crystal  space group  system  method  remark  result
SnS, doped with 10^20.1 cm⁻³ Na and 10^19.8 cm⁻³ Sb, grown at 420 °C with anion share 1  -  -  VASP (PBEsol with hybrid band edges)  -  log10 p (cm^-3) 19.80; acceptor level EA 0.00140 eV; common logarithm of the solubility per cubic centimeter 20.20; solute supersaturation Δμ -0.0485 eV
PbV₂O₇  R3̄, rhombohedral  -  r²SCAN+U  -  V/N 18 Å^3/atom
TaWB2  Amm2  interstitial H  DFT-r2SCAN  -  single-atom hydrogen binding energy in the host -1.42 eV; relaxation volume of one H interstitial 2.5 Å^3; M_tot(host cell + one H atom) − M_tot(host cell) 0.00 μB
BaRh₂P₂  I4/mmm, tetragonal  -  DFT-r2SCAN  -  formation energy from the elements -1.1 eV/atom
K3BrCl2  I4/mmm  -  r²SCAN+rVV10  -  V/N 32 Å^3/atom
LaNiGe2  Cmcm  (131) surface  learned potential, on a structure that it relaxed and DFT didn't  -  E_ads(C) (MLIP relaxation and energy) 2.91 eV
B₄O₅S  P2₁/m, monoclinic  -  r²SCAN+rVV10  -  V/N 12 Å^3/atom
Th₄Sn₃  I4̄3d, cubic  -  DFT-PBE  -  ρ 9.77 g/cm3; formation energy ΔEcp relative to the most competing phases 87 meV per atom; atomization energy per atom 5.43 eV/atom; N(EF) 0.95 per eV per atom
Ca₂NiGaC₆  P6̄m2, hexagonal  -  a learned potential, which relaxed it where DFT didn't  -  average atomic volume at the MLIP-relaxed geometry 13.47 Å^3/atom; formation energy after relaxation with a machine-learned potential only -0.192 eV/atom; distance to the convex hull for the structure optimised solely with a machine-learnt potential 22 meV per atom
Cs₂LiTbCl₆  Fm3̄m, cubic  -  r²SCAN+rVV10  -  V/N 28 Å^3/atom
ScGaO₃  P6₃cm, hexagonal  -  DFT-r2SCAN  without LO-TO splitting  highest optical phonon frequency at Γ 718 1/cm
LuCoIr₂B₂  Cmmm, orthorhombic  -  DFT-r2SCAN  -  V/N 12 Å^3/atom